Computed values

HISS gives a neutral vacancy on the O sublattice (site 6 of 6) in LiFeO3 (space group P1) (30-atom cell) (remark: not the ground state) a theoretical electronic gap between occupied and empty levels of 2.209 eV, a total magnetization of the cell of 18 Bohr magnetons and a largest local spin magnetic moment μ_spin of 3.265 Bohr magnetons.
r2SCAN meta-GGA predicts that a neutral vacancy on the P sublattice (site 3 of 8) in ordered Ga0.625Al0.375P (space group Pm) (32-atom cell) has a theoretical electronic gap between occupied and empty levels of 0.000 eV and a theoretical widest DOS gap near the Fermi level EF of 0.252 eV.
HSE06 hybrid DFT gives a neutral Sn antisite on the Se site in a sheet of Pd5SnSe2 (32-atom cell) a theoretical electronic gap between occupied and empty levels of 0.000 eV.
r2SCAN meta-GGA gives a neutral vacancy on the Ge sublattice (site 3 of 13) in SnGe13 (space group Cm) (42-atom cell) a theoretical electronic gap between occupied and empty levels of 0.000 eV.
DD-RSH-CAM predicts that a Cr atom occupying a Mg lattice site in magnesium oxide (MgO) (space group Fm-3m) (1 in 27) has a theoretical electronic gap between occupied and empty levels of 5.779 eV, a total magnetization of the cell of 4 Bohr magnetons and a largest local spin magnetic moment μ_spin of 3.727 Bohr magnetons.
HSE06 hybrid DFT gives Lu substituting for Ba (site 1 of 2) in BaTiO3 (space group C2221) (1 in 6) a theoretical electronic gap between occupied and empty levels of 0.000 eV.
HLE17 gives Se substituting for O (1-fold site) in alpha-V2O5 (space group Pmmn) (1 in 20) a theoretical electronic gap between occupied and empty levels of 0.795 eV.
DFT-LDA predicts that a Mg atom occupying a Cu lattice site in Sr3Cu2Zn2Sb4 (space group P-3m1) (1 in 8) has a theoretical electronic gap between occupied and empty levels of 0.000 eV.